DFT results

We ran TM on a Re-for-Sn substitution in Cu$_3$Sn (space group P6$_3$/mmc, No. 194) (substitution level 1/6) and found that its DOS within ~0.4 eV of E$_F$ is 0.396 states/eV per atom.
When a Zn-for-Cu substitution in RuNi$_2$Cu (space group Cm, No. 8) (substitution level 1/9) is calculated with DFT (r2SCAN), the DOS within ~0.4 eV of E$_F$ is 1.091 states/eV per atom, the spin polarization P close to the Fermi level is -30.07 % and the highest spin magnetic moment among all atomic sites is 0.796 Bohr magnetons.
We ran r2SCAN+rVV10+SOC on Ti$_5$In$_2$N$_3$ (space group R$\bar{3}$m, No. 166) and found that its DOS within ~0.4 eV of E$_F$ is 0.505 states/eV per atom.
We ran r2SCAN+SOC on a Sr-for-Y substitution (site 1 of 2) in Y$_6$PAs$_5$ (space group C2/m, No. 12) (substitution level 1/18) and found that its DOS within ~0.4 eV of E$_F$ is 0.137 states/eV per atom.
When Hf$_2$Se$_3$ (space group P$\bar{3}$1c, No. 163) is calculated with DFT-PBEsol, the DOS within ~0.4 eV of E$_F$ is 0.399 states/eV per atom.
When a neutral S monovacancy (site 2 of 8) in VW$_2$TaS$_8$ (space group P3m1, No. 156) (cell size N$_{atoms}$ = 36) is calculated with rVV10, the DOS within ~0.4 eV of E$_F$ is 0.335 states/eV per atom, the spin polarization P close to the Fermi level is 0.02 % and the highest spin magnetic moment among all atomic sites is 0.317 Bohr magnetons.
When a Mn-for-Ta substitution in TiTaRuCo (space group Pmmm, No. 47) (substitution level 1/8) is calculated with TM, the DOS within ~0.4 eV of E$_F$ is 0.569 states/eV per atom, the spin polarization P close to the Fermi level is 42.62 %, the net μ$_{spin}$ per cell is 15.94 Bohr magnetons and the highest spin magnetic moment among all atomic sites is 3.575 Bohr magnetons.
When Zr$_2$ZnAl (space group I4/mmm, No. 139) is calculated with DFT (r2SCAN), the DOS within ~0.4 eV of E$_F$ is 0.693 states/eV per atom.
We ran DFT-PBEsol on a Fe-for-Ru substitution (site 1 of 2) in Ca$_2$Ru$_2$O$_7$ (space group Imma, No. 74) (substitution level 1/8) and found that its DOS within ~0.4 eV of E$_F$ is 0.497 states/eV per atom, its spin polarization P close to the Fermi level is -2.45 %, its net μ$_{spin}$ per cell is 3.814 Bohr magnetons and its highest spin magnetic moment among all atomic sites is 2.153 Bohr magnetons.
When a neutral W vacancy in Ta4WRu3 (space group I4/mmm) (32-atom cell) is calculated with r2SCAN-L, the DOS within ~0.4 eV of E$_F$ is 0.801 states/eV per atom.
When PtPdAgAl (space group P4mm, No. 99) is calculated with DFT-PBEsol, the DOS within ~0.4 eV of E$_F$ is 0.263 states/eV per atom.
We ran rVV10 on Ca$_2$Co$_4$Ge$_3$P (space group P4mm, No. 99) and found that its DOS within ~0.4 eV of E$_F$ is 0.591 states/eV per atom, its spin polarization P close to the Fermi level is 10.78 % and its highest spin magnetic moment among all atomic sites is 0.382 Bohr magnetons.